SrCaNiGa (space group R3m) by SevenNet-l3i5 (machine-learned potential) -> elastic stiffness coefficient c44 4.96 GPa, Poisson's ratio ν_H in the Hill approximation 0.275, aggregate compressional wave velocity V_P 2.506 km s⁻¹, shear sound speed (polycrystalline) 1.395 km s⁻¹, Debye temperature derived from elastic moduli 148.8 K
Sn₂BaS₃ (space group P3̄m1, #164) by PET-MAD-S 1.6 (machine-learned potential) -> elastic stiffness coefficient c44 38.42 GPa, Poisson's ratio ν_H in the Hill approximation 0.271, aggregate compressional wave velocity V_P 4.174 km s⁻¹, shear sound speed (polycrystalline) 2.339 km s⁻¹, Debye temperature derived from elastic moduli 256.9 K
ZnAg₂GeTe₄ (space group I4̄2m, #121) by PET-OMat-S (machine-learned potential) -> elastic stiffness coefficient c44 21.94 GPa, Poisson's ratio ν_H in the Hill approximation 0.327, aggregate compressional wave velocity V_P 3.250 km s⁻¹, shear sound speed (polycrystalline) 1.649 km s⁻¹, Debye temperature derived from elastic moduli 174.0 K
InGeAsS (space group P3m1, #156) by PET-OMAD-S+D3(BJ) (machine-learned potential) -> elastic stiffness coefficient c44 20.59 GPa, Poisson's ratio ν_H in the Hill approximation 0.244